N$_{2}$ on clean Ir(111) (not dissociated, surface concentration 0.98E14 cm-2) was studied in vdW-DF2, where its shortest N(adsorbate)-Ir(surface) bond length equals 1.99 Å.